Simulation summary

Formula, Case, Theory, Remark, Conduction band minimum below the vacuum level [eV]
germanium selenide (GeSe), atomically thin sheet, LDA, -, 3.53
Mo2S3Se, atomically thin sheet, LDA, doubtful, 4.03
WPCl, atomically thin sheet, HSE06, doubtful, 5.29
SnPtS4, atomically thin sheet, PBE, -, 4.81
Bi2AsSb3Se4Te5, sheet, PBEsol+D3, doubtful, 4.24
PtSSe, "atomically thin sheet, ε_biax = -2% in plane", MS2, doubtful, 4.71
WMo3SSe7, "atomically thin sheet, ε_biax = -1% in plane", PBE, doubtful, 3.83
MoS2, "sheet, -2% uniaxial strain along a shortest lattice vector", r²SCAN, -, 4.22